{"formula": "tetragonal TaZrN", "sg": "P4/nmm, No. 129", "case": "neutral nitrogen-site vacancy, μ_N at the N-rich limit", "xc": "r²SCAN", "ΔEf without atomic relaxation [eV]": 3.99, "change in total magnetic moment [μB]": 0.0}
{"formula": "tetragonal magnesium germanium arsenide", "sg": "I-42d, No. 122", "case": "neutral magnesium-site vacancy, μ_Mg at the Mg-rich limit", "xc": "r²SCAN", "ΔEf without atomic relaxation [eV]": 3.97}
{"formula": "zinc aluminate spinel", "sg": "Fd-3m, No. 227", "case": "neutral oxygen-site vacancy, μ_O at the O-rich limit", "xc": "r²SCAN", "ΔEf without atomic relaxation [eV]": 6.82, "change in total magnetic moment [μB]": 0.0}
{"formula": "monoclinic bismuth dioxide", "sg": "C2/c, No. 15", "case": "neutral oxygen-site vacancy, at (0.09, 0.08, 0.98), Wyckoff 8f, μ_O at the O-rich limit", "xc": "r²SCAN", "ΔEf without atomic relaxation [eV]": 2.81, "change in total magnetic moment [μB]": 0.0}
{"formula": "Y8Co5", "sg": "P21/c", "case": "neutral Y vacancy, site 4e at 0.48 0.68 0.82, Y-rich", "xc": "r²SCAN", "ΔEf without atomic relaxation [eV]": 2.91, "change in total magnetic moment [μB]": 0.5}
{"formula": "trigonal Ge3Si2O25P6", "sg": "P-31c, No. 163", "case": "neutral oxygen-site vacancy, Wyckoff 12i, x = 0.14, y = 0.47, z = 0.31, oxygen-rich growth", "xc": "r²SCAN", "ΔEf without atomic relaxation [eV]": 5.16, "change in total magnetic moment [μB]": 0.0}
{"formula": "hexagonal Bi5MgLa3", "sg": "P6_3/mcm, No. 193", "case": "neutral bismuth-site vacancy, Wyckoff 4d, x = 1/3, y = 2/3, z = 0, bismuth-rich growth", "xc": "r2SCAN+rVV10", "ΔEf without atomic relaxation [eV]": 1.23}
{"formula": "cubic calcium nitride", "case": "neutral calcium-site vacancy, μ_Ca at the Ca-rich limit", "xc": "r²SCAN", "ΔEf without atomic relaxation [eV]": 5.84, "change in total magnetic moment [μB]": 2}
{"formula": "Ba3ZnNb2O9", "sg": "P-3m1", "case": "neutral Zn vacancy, Zn-rich", "xc": "r²SCAN", "ΔEf without atomic relaxation [eV]": 7.83, "change in total magnetic moment [μB]": 0.0}
{"formula": "orthorhombic Ni4La3Ge4", "sg": "Immm, No. 71", "case": "neutral lanthanum-site vacancy, La-rich chemical potentials, position 4j, (x, y, z) = (0.5, 0, 0.35)", "xc": "r²SCAN", "ΔEf without atomic relaxation [eV]": 4.50, "change in total magnetic moment [μB]": 0.0}
{"formula": "BaMo3Se3", "sg": "P63/m", "case": "neutral Ba vacancy, Ba-rich", "xc": "r²SCAN", "ΔEf without atomic relaxation [eV]": 2.37, "change in total magnetic moment [μB]": 0.0}
{"formula": "orthorhombic Ta3LaO9", "sg": "Pnma, No. 62", "case": "neutral oxygen-site vacancy, Wyckoff 8d, x = 0.03, y = 0.03, z = 0.16, oxygen-rich growth", "xc": "r²SCAN", "ΔEf without atomic relaxation [eV]": 6.22, "change in total magnetic moment [μB]": 0.0}
{"formula": "C54 titanium digermanide", "case": "neutral titanium-site vacancy, μ_Ti at the Ti-rich limit", "xc": "r²SCAN", "ΔEf without atomic relaxation [eV]": 3.44, "change in total magnetic moment [μB]": 0.0}
{"formula": "tetragonal TiHoGe", "sg": "P4/nmm, No. 129", "case": "neutral titanium-site vacancy, μ_Ti at the Ti-rich limit", "xc": "r²SCAN", "ΔEf without atomic relaxation [eV]": 2.61, "change in total magnetic moment excluding 4f moments [μB]": 0.8}
{"formula": "monoclinic ordered In0.25Ga0.75N", "sg": "Cm, No. 8", "case": "neutral gallium-site vacancy, 2a position, fractional coordinates 0.25, 0, 0.58, gallium-rich environment", "xc": "r²SCAN", "ΔEf without atomic relaxation [eV]": 8.06, "change in total magnetic moment [μB]": 1}
{"formula": "hexagonal RuCo3", "sg": "P-6m2, No. 187", "case": "neutral ruthenium-site vacancy, μ_Ru at the Ru-rich limit", "xc": "r²SCAN", "ΔEf without atomic relaxation [eV]": 1.63, "change in total magnetic moment [μB]": 0.0}
{"formula": "orthorhombic PtMg2Sr", "sg": "Cmcm, No. 63", "case": "neutral platinum-site vacancy, μ_Pt at the Pt-rich limit", "xc": "r²SCAN", "ΔEf without atomic relaxation [eV]": 2.89, "change in total magnetic moment [μB]": 0.0}
{"formula": "stronadelphite (strontium fluorapatite)", "case": "neutral phosphorus-site vacancy, μ_P at the P-rich limit", "xc": "r²SCAN", "ΔEf without atomic relaxation [eV]": 17.06, "change in total magnetic moment [μB]": 1}
{"formula": "epsilon-NiIn", "sg": "P6/mmm", "case": "neutral Ni vacancy, Ni-rich", "xc": "r²SCAN", "ΔEf without atomic relaxation [eV]": 1.25, "change in total magnetic moment [μB]": 0.0}
{"formula": "WCo3", "sg": "P-6m2", "case": "neutral Co vacancy, site 2h at 1/3 2/3 0.27, Co-rich", "xc": "r²SCAN", "remark": "ends as W on Co's site beside a vacancy of W", "ΔEf without atomic relaxation [eV]": 1.86, "change in total magnetic moment [μB]": 3.1}
{"formula": "L10 CuNi", "case": "neutral nickel-site vacancy, μ_Ni at the Ni-rich limit", "xc": "r²SCAN", "ΔEf without atomic relaxation [eV]": 1.09, "change in total magnetic moment [μB]": -0.4}
{"formula": "Zr2Se", "sg": "Pnnm", "case": "neutral Se vacancy, site 4g at 0.18 0.85 0, Se-rich", "xc": "r²SCAN", "ΔEf without atomic relaxation [eV]": 4.65, "change in total magnetic moment [μB]": 0.0}
{"formula": "stannite SnHgCu2Se4", "case": "neutral selenium-site vacancy, μ_Se at the Se-rich limit", "xc": "r²SCAN", "ΔEf without atomic relaxation [eV]": 2.74, "change in total magnetic moment [μB]": 0.0}
{"formula": "monoclinic LiPr2C2N4F3", "sg": "C2/c, No. 15", "case": "neutral lithium-site vacancy, μ_Li at the Li-rich limit", "xc": "r²SCAN", "ΔEf without atomic relaxation [eV]": 4.69, "change in total magnetic moment excluding 4f moments [μB]": 1}